crystal	symmetry	system	functional	remark	result
rock-salt HfN	Fm-3m	substitutional Sb impurity at the Hf site (Sb(Hf)), site fraction 1/27	TASK	-	density of states within about 0.4 eV of the Fermi level 0.268 states/eV per atom
W-Mo compound W7Mo	Im-3m	neutral W-site vacancy (V(W)) (next to 8 W), supercell of 32 atoms	DFT (PBEsol)	-	density of states within about 0.4 eV of the Fermi level 0.485 states/eV per atom
Sr-Ag-Al compound SrAg2Al5	Immm	neutral Sr-site vacancy (V(Sr)), supercell of 32 atoms	r²SCAN+SOC	-	density of states within about 0.4 eV of the Fermi level 0.281 states/eV per atom
copper titanium indium selenide (CuTi4InSe8)	I-4m2	neutral Se-site vacancy (V(Se)) (next to 1 In and 3 Ti), supercell of 28 atoms	r2SCAN meta-GGA	-	density of states within about 0.4 eV of the Fermi level 0.328 states/eV per atom; spin polarisation near the Fermi level 82.06 %; net spin moment of the cell 7.898 μB; largest spin moment on one atom 0.886 μB
tantalum niobium antimonide (TaNb12Sb3)	Pmmm	substitutional Ti impurity at the Nb site (Ti(Nb)) (site 3 of 5), doped with 4.17% titanium	TM	-	density of states within about 0.4 eV of the Fermi level 0.812 states/eV per atom
Sc-Ti-Pd compound ScTiPd2	P4/mmm	neutral Ti-site vacancy (V(Ti)), supercell of 32 atoms	r2SCAN meta-GGA	-	density of states within about 0.4 eV of the Fermi level 0.950 states/eV per atom
Fe2As2SbP	C2/m	-	DFT (PBEsol)	-	density of states within about 0.4 eV of the Fermi level 0.579 states/eV per atom; energy of mixing from FeAsP and FeAsSb in the P2/m structure -15.02 meV/atom
Ti-Nb-Al compound Ti5NbAl6	Immm	substitutional Zn impurity at the Al site (Zn(Al)) (next to 4 Al, 2 Nb and 6 Ti), site fraction 1/18	TM	-	density of states within about 0.4 eV of the Fermi level 0.796 states/eV per atom
Hf2ZrVS8	P2/m	Cl substituting for S (next to 2 Hf and 1 V), 1 in 16	r2SCAN meta-GGA	-	density of states within about 0.4 eV of the Fermi level 0.172 states/eV per atom; spin polarisation near the Fermi level 90.19 %; net spin moment of the cell 3 μB; largest spin moment on one atom 1.614 μB
Pd-In compound Pd3In	Pmmn	substitutional Hg impurity at the In site (Hg(In)), site fraction 1/8	r2SCAN meta-GGA	-	density of states within about 0.4 eV of the Fermi level 0.482 states/eV per atom
Zr3TaN2	Cmcm	neutral O interstitial, 24-atom cell	DFT (PBEsol)	-	density of states within about 0.4 eV of the Fermi level 0.450 states/eV per atom
Ca-Mg-Zn-Al compound CaMgZn2Al2	P-3m1	substitutional Ga impurity at the Zn site (Ga(Zn)), site fraction 1/12	r²SCAN+SOC	-	density of states within about 0.4 eV of the Fermi level 0.341 states/eV per atom
cubic antiperovskite Cu3PdN	-	substitutional Pt impurity at the Pd site (Pt(Pd)), site fraction 1/8	DFT-LDA	-	density of states within about 0.4 eV of the Fermi level 0.144 states/eV per atom
Ra2VNbO6	Fm-3m	-	r2SCAN meta-GGA	not the ground state	density of states within about 0.4 eV of the Fermi level 0.226 states/eV per atom; spin polarisation near the Fermi level 99.54 %; largest spin moment on one atom 1.607 μB
strontium calcium iron oxide (Sr3CaFe4O12)	Amm2	-	DFT (PBEsol)	-	density of states within about 0.4 eV of the Fermi level 0.265 states/eV per atom; spin polarisation near the Fermi level -32.76 %; largest spin moment on one atom 2.575 μB
Zr-Pd-Ag compound ZrPd5Ag2	I4/mmm	-	HSE06 hybrid DFT	-	density of states within about 0.4 eV of the Fermi level 0.288 states/eV per atom
Mg-Rh-Ga compound Mg2RhGa	P63/mmc	-	HSEsol	-	density of states within about 0.4 eV of the Fermi level 0.455 states/eV per atom
hafnium titanium niobium silicide (Hf2TiNbSi8)	Pm	neutral Hf-on-Si antisite defect (Hf(Si)) (site 1 of 8), supercell of 24 atoms	r2SCAN meta-GGA	-	density of states within about 0.4 eV of the Fermi level 0.357 states/eV per atom
vanadium boride (V3B2)	P4/mbm	-	DFT-LDA	-	density of states within about 0.4 eV of the Fermi level 0.402 states/eV per atom
TiRh3	Pm-3m	Hf substituting for Ti, 1 in 8	DFT (PBEsol)	-	density of states within about 0.4 eV of the Fermi level 0.880 states/eV per atom
SrMg2PtGe	I4mm	In substituting for Mg, 1 in 10	r2SCAN meta-GGA	-	density of states within about 0.4 eV of the Fermi level 0.389 states/eV per atom
Sc6Sb2As3Te	C2/m	-	TM	-	density of states within about 0.4 eV of the Fermi level 0.290 states/eV per atom
lanthanum copper oxide (LaCuO3)	Imma	neutral O interstitial (O(i)), supercell of 40 atoms	HSE06 hybrid DFT	-	density of states within about 0.4 eV of the Fermi level 0.241 states/eV per atom
Sc2RhGeSi	C2/m	neutral Ge vacancy, 30-atom cell	DFT (PBEsol)	-	density of states within about 0.4 eV of the Fermi level 0.663 states/eV per atom
Ti-Ir-Pd compound Ti3Ir2Pd	P4/mmm	-	vdW-DF2	-	density of states within about 0.4 eV of the Fermi level 1.136 states/eV per atom
Be-Ta compound Be17Ta2	R-3m	-	HSE06 hybrid DFT	-	density of states within about 0.4 eV of the Fermi level 0.145 states/eV per atom
Be-Au compound Be12Au	I4/mmm	substitutional Cd impurity at the Au site (Cd(Au)), site fraction 1/4	r²SCAN-L	-	density of states within about 0.4 eV of the Fermi level 0.255 states/eV per atom
silver cadmium gallium oxide (AgCd2GaO4)	I-42m	-	DFT-LDA	doubtful: the average over energy may be far from the value at the Fermi level itself, and can even change the other way	density of states within about 0.4 eV of the Fermi level 0.260 states/eV per atom
manganese platinum phosphide (MnPt5P)	P4/mmm	substitutional Au impurity at the Pt site (Au(Pt)) (11-fold site), site fraction 1/20	HSE06 hybrid DFT	-	density of states within about 0.4 eV of the Fermi level 0.268 states/eV per atom; spin polarisation near the Fermi level 12.76 %; largest spin moment on one atom 4.475 μB
scandium rhodium nickel boride (ScRhNi2B)	P4/mmm	neutral O interstitial (O(i)), supercell of 30 atoms	HSE06 hybrid DFT	-	density of states within about 0.4 eV of the Fermi level 0.374 states/eV per atom
hafnium titanium niobium carbide (Hf2Ti3Nb3C4)	P3m1	-	MS1	-	density of states within about 0.4 eV of the Fermi level 0.650 states/eV per atom
La-Rh-Sn compound LaRhSn5	P4/mmm	substitutional Sb impurity at the Sn site (Sb(Sn)) (11-fold site), site fraction 1/20	optPBE-vdW	doubtful: the cells may differ in a second way, such as a distortion that only some of them made, so their differences needn't come from the stated change	density of states within about 0.4 eV of the Fermi level 0.465 states/eV per atom